CsRh2Se2 (I4/mmm) / DFT (PBE) / net moment: 0.2 μB per atom
Au2ZrCl6 (I4/m, #87) / r2SCAN+rVV10 / net moment: 0.0 μB per atom
LaAu (Fm-3m, #225) / DFT (PBE) / net moment: 0.0 μB per atom
chalcopyrite ZnSiAs2 (I-42d), (100) surface / r2SCAN+rVV10 / surface energy: 1.1 J/m²